DFT results

Task: estimate the transition-state theory on r²SCAN+rVV10 (no better than guessing on published processes) result for the initial uptake of HfCl4 with no inhibitor on bare Cu(111) versus amorphous InGaZnO4 with 6.9 OH per nm² (precursor at 10 Pa) (remark: this method missed its lab check on sticking probabilities; first steps on ideal surfaces, not a film's selectivity; one patch of a glass that a learned potential made; the limits are for a further step that takes 1 s or no time; the slab has a lower form; this approach missed its lab check on selectivity; uptake on InGaZnO4 may be too high).
Answer: lower limit of log10 of the uptake-rate ratio Cu(111)/InGaZnO4 at 150 °C -3.0, lower limit of log10 of the uptake-rate ratio Cu(111)/InGaZnO4 at 250 °C -5.5, lower limit of log10 of the uptake-rate ratio Cu(111)/InGaZnO4 at 350 °C -7.2, upper limit of the log10 uptake-rate ratio Cu(111)/InGaZnO4 at 150 °C 0.0, upper limit of the log10 uptake-rate ratio Cu(111)/InGaZnO4 at 250 °C 0.0 and upper limit of the log10 uptake-rate ratio Cu(111)/InGaZnO4 at 350 °C 0.0